{"formula": "Nb3Te", "sg": "Pm-3n", "xc": "TM", "density of states within about 0.4 eV of the Fermi level [states/eV per atom]": 0.516}
{"formula": "Pt8In2P", "sg": "#123", "case": "P_Pt^0 (site 3 of 3), 33-site supercell", "xc": "HSE06", "density of states within about 0.4 eV of the Fermi level [states/eV per atom]": 0.229}
{"formula": "Ca2RhPt3Si4", "sg": "#115", "xc": "HSE06", "density of states within about 0.4 eV of the Fermi level [states/eV per atom]": 0.307}
{"formula": "SrInB2O6", "sg": "#148", "case": "Cd_In, on 1 of 4 sublattice sites", "xc": "vdW-DF-C09", "density of states within about 0.4 eV of the Fermi level [states/eV per atom]": 0.469}
{"formula": "Zr3NbSi4C8", "sg": "Pm", "xc": "r2SCAN", "density of states within about 0.4 eV of the Fermi level [states/eV per atom]": 0.215}
{"formula": "W4Ge3Si5", "sg": "#38", "xc": "MS-B86bl", "density of states within about 0.4 eV of the Fermi level [states/eV per atom]": 0.173}
{"formula": "Fe4Pd4Ni5", "sg": "#87", "xc": "r2SCAN", "density of states within about 0.4 eV of the Fermi level [states/eV per atom]": 0.656, "spin polarisation near the Fermi level [%]": -61.40, "largest spin moment on one atom [μB]": 3.224}
{"formula": "D022 TiAl3", "sg": "#139", "case": "vanadium atom occupying an Al lattice site (site 2 of 2), on 1 of 27 sublattice sites", "xc": "HSE06", "density of states within about 0.4 eV of the Fermi level [states/eV per atom]": 0.374}
{"formula": "Sn8C4AsPSe2", "sg": "Imm2", "xc": "HSE12", "density of states within about 0.4 eV of the Fermi level [states/eV per atom]": 0.174}
{"formula": "YIrSi", "sg": "Pnma", "case": "Hf substituting for Y, 6.25% Hf", "xc": "r2SCAN+SOC", "density of states within about 0.4 eV of the Fermi level [states/eV per atom]": 0.367}
{"formula": "CoPtNiAl3", "sg": "P4/mmm", "case": "Ag substituting for Pt, 1 in 8", "xc": "PBEsol", "density of states within about 0.4 eV of the Fermi level [states/eV per atom]": 0.446}
{"formula": "Ca3Pd2", "sg": "P4/mbm", "case": "neutral N interstitial, 30-atom cell", "xc": "HSE06", "density of states within about 0.4 eV of the Fermi level [states/eV per atom]": 0.332}